Computed values

At the r2SCAN+DMFT at 600 K with a fixed double counting level, MoCrB4 (R3m) (double counting: fixed, bands: r2scan, kelvin: 600) shows a magnetic ions' share of the states at the poorer edge of the gap by DMFT, taken as 0 if there is no gap or a wide band sets it of 0.00 %.

At the HSE06 hybrid DFT level, Cs4MnFe3O8 (P-4) shows a calculated band gap of 2.53 eV.

According to r2SCAN+rVV10, Al2NbVTe6 (P-1) has a density of 5.67 g/cm³, an energy above competing phases of 119 meV/atom and a cohesive energy of 3.86 eV/atom.

At the r2SCAN meta-GGA level, Y3SnH4 (P4/mmm) shows a net magnetic moment of 0.00 μB per atom.

According to r2SCAN+rVV10, ZnTi2GeS6 (Pnma) has a volume of 19.8 Å³ per atom.

According to r2SCAN+rVV10, NiRh2Sb3 (C2/m) has a volume of 18.4 Å³ per atom.

According to r2SCAN meta-GGA, the (110) surface plane of FeO2 (iron dioxide) (P42/mnm) has a surface energy of 0.45 J/m².

At the r2SCAN meta-GGA level, CaMnBeP2 (P3m1) shows a formation energy of -0.87 eV per atom.